First-principles data

Na3MnRh3S8 (R-3m) was studied in r²SCAN+SOC, where its Mn orbital moment for magnetization along [−0.32 −0.64 1] equals 0.001 μB and its orbital contribution to the Mn magnetic moment with spins oriented along the a axis equals 0.005 μB. trigonal WMoS4 (P-3m1, trigonal) was studied in HSE06+SOC, where its thermoelectric power of the undoped crystal at 600 K with density-of-states scattering equals 626 μV K⁻¹. tetragonal Ni3Pt (I4/mmm, tetragonal) was studied in r²SCAN+SOC, where its Pt orbital moment for magnetization along the c axis equals 0.109 μB and its Pt orbital magnetic moment (spin quantization axis along [110]) equals 0.112 μB. Within r²SCAN+rVV10, monoclinic Cs2PbNp2Se6 (C2/m, monoclinic) is found to have an average net Bader charge per Cs atom of 0.80 e, an average net Bader charge per Pb atom of 0.95 e, an average net Bader charge per Np atom of 1.91 e and an average net Bader charge per Se atom of -1.06 e. CdZn4Te5 (P3m1) was studied in HSE06+SOC, where its thermopower S (undoped, c direction, 900 K) equals -933 μV K⁻¹. Within r²SCAN with HSE06 band edges, Sb at the Ge position (Sb(Ge)) in monoclinic CaGeSiO5 (C2/c, monoclinic) (in the growth regime where the defect forms most readily) is found to have a midgap formation energy of 0.18 eV. An O self-interstitial (O(i)) in monoclinic GaNbO4 (gallium orthoniobate) (C2/m, monoclinic) (in the growth regime where the defect forms most readily) was studied in r²SCAN with HSE06 band edges, where its charge-state +2 formation energy (EF at the VB maximum) equals -0.09 eV. Within DD-RSH-CAM, Ti at the Al position (Ti(Al)) in Y3Al5O12 garnet (Wyckoff site 16a, x = 0, y = 0, z = 0) is found to have a classical NMP hole-capture barrier (initial charge state 0) of 2.57 eV. The Al-B pair (Al(Si)–B(C)) in 4H-carborundum was studied in r2SCAN, where its lowest energy found at a separation of 3.15 Å relative to the nearest-neighbor pair (charge state -2) equals -0.66 eV, its lowest energy found at a separation of 3.61 Å relative to the nearest-neighbor pair (charge state -2) equals -0.67 eV and its lowest energy found at a separation of 4.4 Å relative to the nearest-neighbor pair (charge state -2) equals -0.68 eV. Within r²SCAN+U, monoclinic SrMo3O6(PO4)2 (P2_1/m, monoclinic) (temperature: 600 K) is found to have a median speed of heat-carrying phonons along the highest-κ direction of 1.9 km/s and a median relaxation time τ of the heat carriers in the direction of maximum thermal conductivity of 1.6 ps. PtAuSbO6 (C2/c) was studied in r2SCAN, where its elastic stiffness constant C46 equals 12.4 GPa. Within r²SCAN+rVV10, triclinic Sn(SCN)2 (tin dithiocyanate) (P-1, triclinic) is found to have a Sn root mean square displacement (1D RMSD) at 0 K of 0.051 Å, a C root mean square displacement (1D RMSD) at 0 K of 0.070 Å, a N root mean square displacement (1D RMSD) at 0 K of 0.083 Å and a S root mean square displacement (1D RMSD) at 0 K of 0.069 Å. monoclinic CsRbRu2S4 (Cm, monoclinic) was studied in r²SCAN+rVV10 shifted to the HSE06 gap, where its 589 nm absorption coefficient due to k-conserving transitions equals 18 per μm. BaNdFe2O5 (P4/mmm) was studied in r2SCAN, where its Néel temperature excluding 4f moments equals 536 K, its mean-field transition temperature TMF without 4f moments equals 804 K, its Curie–Weiss temperature excluding 4f moments equals -180 K, its magnon bandwidth W equals 133 meV and its maximum spin-wave velocity equals 25 km/s. Within HSE06+SOC, triclinic Ba4Si2Te5Se3 (P1, triclinic) is found to have a Seebeck coefficient S of the undoped material in its most conductive direction at 900 K of 436 μV K⁻¹, an intrinsic thermopower along the second most conductive direction at 900 K of -890 μV K⁻¹ and a Seebeck coefficient α without doping (third most conductive axis, T = 900 K) of 624 μV K⁻¹. ErPt3 on ZnO(0001) was studied in r2SCAN, where its specific interfacial energy equals -0.66 J m-2.